DFT results

Q: What does WC give for Cu3LaO4 (Pm-3n)?
A: The DOS near EF (about ±0.4 eV) is 0.406 states/eV per atom.

Q: What does DFT (PBEsol) give for GeO6TaY (P312) (remark: doubtful)?
A: The reciprocal of the direction-averaged inverse hole effective mass is 2.100 m₀.

Task: estimate the EAM (force field) result for AlCoPtTi (F-43m) (-2.4% uniaxial deformation along [001]).
Answer: volume 14.9 Å³ per atom

Q: What does HSE06 hybrid DFT give for AgIr6Ni (P4/mmm)?
A: The bulk modulus is 298 GPa.

Task: estimate the DFT (PBEsol) result for PTa2 (Pnma).
Answer: calculated energy gap 0.00 eV

Task: estimate the OFR2 result for BaCrLi2O4 (I-42m).
Answer: magnetic moment 0.25 μ_B/atom

Q: What does PBEsol+SOC give for NiTa3 (Cmmm) (pressurized to 8 GPa)?
A: The calculated energy gap is 0.00 eV.

Task: estimate the AM05 result for MoN2Ti (P4/mmm).
Answer: DOS near EF (about ±0.2 eV) 0.567 states/eV per atom and Fermi velocity averaged over the Fermi surface 5.532 10⁵ m/s

Task: estimate the HSE06 hybrid DFT result for Mg5PbSe4Te2 (P3m1).
Answer: cell parameter a 4.396 Å, unit cell dimension c 21.95 Å, theoretical density 4.068 g cm⁻³ and mean nearest-neighbour distance 2.644 Å

Task: estimate the r2SCAN meta-GGA result for Sb4S2SeTe3 (Imm2).
Answer: volume 29.3 Å³ per atom

Q: What does PBE0 give for Pb2ZrTiO6 (Pmm2)?
A: The calculated energy gap is 4.13 eV.

Q: What does HSE12s give for ordered Mg3PdAl0.5Ga0.5 (Pmm2)?
A: The DOS near EF (about ±0.2 eV) is 0.314 states/eV per atom.